Simulation summary

formula & symmetry & system & functional & result \\
\hline
ZrO$_{2}$ (zirconium oxide) & No. 29 & Mg-on-Zr substitution & the study of a defect (r2SCAN, along one configuration coordinate) & defect emission linewidth (FWHM) at T = 300 K 1.18 eV; Huang–Rhys parameter S of the defect center 66.2 \\
MgBeSi$_{2}$P$_{4}$ & No. 82 & Sb-on-Si substitution & the study of a defect (r2SCAN, along one configuration coordinate) & defect emission linewidth (FWHM) at T = 300 K 0.29 eV; Huang–Rhys parameter S of the defect center 7.0 \\
ordered Hg$_{0.25}$Cd$_{0.75}$S & No. 215 & As-on-S substitution & the study of a defect (r2SCAN+rVV10, along one configuration coordinate) & defect emission linewidth (FWHM) at T = 300 K 0.32 eV; Huang–Rhys parameter S of the defect center 16.0 \\
Cu$_{2}$ZnSiTe$_{2}$S$_{2}$ & No. 5 & Cr-on-Si substitution & the study of a defect (r2SCAN, along one configuration coordinate) & defect emission linewidth (FWHM) at T = 300 K 0.17 eV \\